Simulation summary

When Ni12Sn3Sb (P4/mmm) is calculated with r2SCAN, the average QTAIM atomic volume of Ni is 11.7 Å³, the average QTAIM atomic volume of Sn is 14.8 Å³ and the average QTAIM atomic volume of Sb is 16.0 Å³. When orthorhombic Ir2MgRh (Imma) is calculated with r2SCAN, the average QTAIM atomic volume of Mg is 4.9 Å³, the average QTAIM atomic volume of Rh is 16.5 Å³ and the average QTAIM atomic volume of Ir is 17.9 Å³. When monoclinic C11H15CrN2O10 (C2/c) is calculated with r²SCAN+rVV10, the average QTAIM atomic volume of N is 11.9 Å³, the average QTAIM atomic volume of H is 4.5 Å³, the average QTAIM atomic volume of Cr is 7.9 Å³, the average QTAIM atomic volume of C is 7.7 Å³ and the average QTAIM atomic volume of O is 16.1 Å³. We ran r2SCAN on orthorhombic ordered Mg1.5Zn1.5Au (Cmcm) and found that its average QTAIM atomic volume of Mg is 6.5 Å³, its average QTAIM atomic volume of Au is 29.4 Å³ and its average QTAIM atomic volume of Zn is 20.3 Å³. We ran r2SCAN on monoclinic Ba2BiPd6 (C2/m) and found that its average QTAIM atomic volume of Ba is 24.3 Å³, its average QTAIM atomic volume of Pd is 20.8 Å³ and its average QTAIM atomic volume of Bi is 24.8 Å³. We ran r²SCAN+rVV10 on tetragonal Ba2Bi2Ca2Se (I4/mmm) and found that its average QTAIM atomic volume of Ba is 33.7 Å³, its average QTAIM atomic volume of Ca is 15.2 Å³, its average QTAIM atomic volume of Bi is 66.3 Å³ and its average QTAIM atomic volume of Se is 33.5 Å³. We ran r2SCAN on orthorhombic In2PtSc (Cmcm) and found that its average QTAIM atomic volume of Sc is 12.8 Å³, its average QTAIM atomic volume of Pt is 26.5 Å³ and its average QTAIM atomic volume of In is 21.6 Å³. We ran r2SCAN on triclinic AgAu4Pt2 (P1) and found that its average QTAIM atomic volume of Pt is 17.3 Å³, its average QTAIM atomic volume of Ag is 14.8 Å³ and its average QTAIM atomic volume of Au is 17.0 Å³. When Na(NH3)2NH2 (C2221) is calculated with r²SCAN+rVV10, the average QTAIM atomic volume of Na is 9.0 Å³, the average QTAIM atomic volume of N is 18.2 Å³ and the average QTAIM atomic volume of H is 3.8 Å³. We ran r2SCAN on MgCdSnO4 (Imma) and found that its average QTAIM atomic volume of Mg is 4.8 Å³, its average QTAIM atomic volume of Cd is 17.0 Å³, its average QTAIM atomic volume of Sn is 10.2 Å³ and its average QTAIM atomic volume of O is 14.2 Å³. When monoclinic Au6CuZn2 (C2/m) is calculated with r2SCAN, the average QTAIM atomic volume of Cu is 11.5 Å³, the average QTAIM atomic volume of Au is 18.5 Å³ and the average QTAIM atomic volume of Zn is 11.3 Å³. We ran r2SCAN on tetragonal Ir9Mn2Ni (P4/mmm) and found that its average QTAIM atomic volume of Mn is 8.9 Å³, its average QTAIM atomic volume of Ni is 9.5 Å³ and its average QTAIM atomic volume of Ir is 15.3 Å³. When monoclinic CdNa2PuSe4 (P2/m) is calculated with r²SCAN+rVV10, the average QTAIM atomic volume of Na is 9.5 Å³, the average QTAIM atomic volume of Cd is 18.0 Å³, the average QTAIM atomic volume of Pu is 19.9 Å³ and the average QTAIM atomic volume of Se is 35.2 Å³. We ran r2SCAN on tetragonal Al3Sc2Y (P4/mmm) and found that its average QTAIM atomic volume of Y is 17.5 Å³, its average QTAIM atomic volume of Sc is 12.7 Å³ and its average QTAIM atomic volume of Al is 26.7 Å³. When C15 Ir2Np is calculated with r2SCAN, the average QTAIM atomic volume of Np is 18.4 Å³ and the average QTAIM atomic volume of Ir is 17.9 Å³. We ran r²SCAN+rVV10 on La5RuTe4 (I4/m) and found that its average QTAIM atomic volume of La is 24.5 Å³, its average QTAIM atomic volume of Ru is 35.0 Å³ and its average QTAIM atomic volume of Te is 43.0 Å³. When RbGd3F10 (P63mc) is calculated with r2SCAN, the average QTAIM atomic volume of Rb is 24.9 Å³, the average QTAIM atomic volume of Gd is 13.7 Å³ and the average QTAIM atomic volume of F is 13.9 Å³. When orthorhombic Al2GaNiRh2Ti3 (Amm2) is calculated with r2SCAN, the average QTAIM atomic volume of Ti is 10.1 Å³, the average QTAIM atomic volume of Ni is 20.7 Å³, the average QTAIM atomic volume of Rh is 23.8 Å³, the average QTAIM atomic volume of Ga is 15.3 Å³ and the average QTAIM atomic volume of Al is 8.6 Å³. When Pu2BrCl8 (P-1) is calculated with r²SCAN+rVV10, the average QTAIM atomic volume of Pu is 18.0 Å³, the average QTAIM atomic volume of Br is 30.7 Å³ and the average QTAIM atomic volume of Cl is 30.7 Å³. We ran r2SCAN on orthorhombic BiIn3Ti12 (Pmmm) and found that its average QTAIM atomic volume of Ti is 15.3 Å³, its average QTAIM atomic volume of In is 27.7 Å³ and its average QTAIM atomic volume of Bi is 30.6 Å³. We ran r2SCAN on monoclinic MgPdTe (C2) and found that its average QTAIM atomic volume of Mg is 6.5 Å³, its average QTAIM atomic volume of Pd is 22.2 Å³ and its average QTAIM atomic volume of Te is 35.1 Å³. When tetragonal AuNi2Zn3 (P4/mmm) is calculated with r2SCAN, the average QTAIM atomic volume of Ni is 12.3 Å³, the average QTAIM atomic volume of Au is 18.7 Å³ and the average QTAIM atomic volume of Zn is 11.5 Å³. When hexagonal B12Ga3IK3S12Sm (P6322) is calculated with r2SCAN, the average QTAIM atomic volume of K is 24.2 Å³, the average QTAIM atomic volume of Sm is 18.8 Å³, the average QTAIM atomic volume of Ga is 12.5 Å³, the average QTAIM atomic volume of B is 5.8 Å³, the average QTAIM atomic volume of S is 31.6 Å³ and the average QTAIM atomic volume of I is 66.1 Å³. We ran r2SCAN on SrCa2B18 (P4/mmm) and found that its average QTAIM atomic volume of Sr is 16.5 Å³, its average QTAIM atomic volume of Ca is 13.2 Å³ and its average QTAIM atomic volume of B is 9.6 Å³.